Computed values

Ni6PtGe4 (P3m1) was studied in DFT-PBEsol, where its density of states within about 0.4 eV of the Fermi energy equals 0.580 states/eV per atom.